r²SCAN predicts that Ti substituting for Ca in K2NiF4-type Ca2SiO4 (I4/mmm) (1 in 10) (remark: doubtful: the run may have ended in a false, metastable or unconverged electronic or spin state) has a substitution energy of 3.51 eV.
MACE-MPA-0 (machine-learned potential) predicts that the (010) SnAu3Mg2Sr3 surface (Amm2, #38) (13.5 Å film) has a specific surface energy of 0.65 J/m2.
PET-OMat-S (machine-learned potential) predicts that Mg3RuRh2Sn3 (P-62m) has an enthalpy of formation of -0.37 eV atom⁻¹.
AM05 gives In substituting for Ge (site 4 of 8) in SnGe8C (Cm, #8) (1 in 24) (remark: doubtful: it includes the strain energy of another functional's geometry) a substitution energy of 0.68 eV.
r²SCAN predicts that Al substituting for B (6-fold site) in oP10-FeB4 (1 in 32) has a substitution energy of 2.55 eV.
r²SCAN gives P substituting for C (site 3 of 4) in Hf2TiC3 (P-3m1) (1 in 24) a DOS within ~0.4 eV of EF of 0.140 states/eV per atom.
rMS-RPBEl predicts that a (100) surface slab of Ti2C (about 10 Å thick, with Cr for the outermost Ti) has a DOS within ~0.2 eV of EF of 0.657 states/eV per atom, a spin polarization near the Fermi level of 21.60 % and a max. atomic spin moment ms of 2.866 μB.
r2SCAN+rVV10 predicts that a neutral Nb vacancy defect in AlCr3Nb2 (R-3m, #166) (24-atom cell) has a DOS within ~0.4 eV of EF of 0.749 states/eV per atom.
r²SCAN predicts that Rh8W3V (C2/m, #12) has a DOS within ~0.4 eV of EF of 0.801 states/eV per atom.
MACE-MPA-0 (machine-learned potential) predicts that Mn substituting for Cr (site 2 of 3) in Cr5B6 (Cmmm, #65) (1 in 20) has a substitution energy of 0.10 eV.
GGA-PBEsol gives AgScSrTe2Se (Cmc2_1, #36) a conduction-band effective mass of 0.69 m_e.
GGA-PBEsol gives TaNbO5 (Pmc21) an excess enthalpy over a mechanical mixture of Pbam Ta2O5 and Pbam Nb2O5 of 1.169 meV/atom.
HSE predicts that C substituting for N in Li7AuN2 (Cmmm) (1 in 12) has a substitution energy of 3.71 eV.
r²SCAN gives Ta2Pb2O7 (C2/m, #12) a conduction-band effective mass of 1.05 m_e.
PBEsol+D3(BJ) predicts that the (0001) Au3Sb2 surface (P-3m1, #164) (8.2 Å film) (remark: doubtful: it includes the strain energy of another functional's geometry) has a specific surface energy of 1.74 J/m2.
HSE predicts that the (100) PbMgSe2 surface (C2/m, #12) (10.1 Å film) has an ionization potential of 4.23 eV.
r2SCAN+SOC predicts that the (110) surface of HfTiAg2 (P4mm) (4.7 Å film) has an E_vac − EF of 4.05 eV.
DFT-LDA gives the (100) GaNi4Pt4 surface (I4/mmm, #139) (7.8 Å film) (remark: doubtful) a net magnetization of 0.24 μ_B/atom.
PET-OMat-S (machine-learned potential) predicts that the (110) Fe2VSc surface (P4/mmm, #123) (4.1 Å film) has a specific surface energy of 1.81 J/m2.
DFT-LDA predicts that the (10-10) Sn4AgAuPd2 surface (P-3m1, #164) (10.8 Å film) has a DOS within ~0.2 eV of EF of 0.475 states/eV per atom.
TM gives Ir substituting for Si in davemaoite (CaSiO3) (Pm-3m, #221) (1 in 7) (remark: doubtful: it includes the strain energy of another functional's geometry) a substitution energy of 8.28 eV.
r²SCAN gives the (0001) Al3Ir surface (P6_3/mmc, #194) (7.7 Å film) an E_vac − EF of 3.53 eV.
r2SCAN+rVV10 gives Na2ScCrSe4 (P2/m) a max. atomic spin moment ms of 3.074 μB.
r²SCAN gives the (101) PtRh4Ti5 surface (P4/mmm, #123) (8.6 Å film) a DOS within ~0.2 eV of EF of 0.940 states/eV per atom.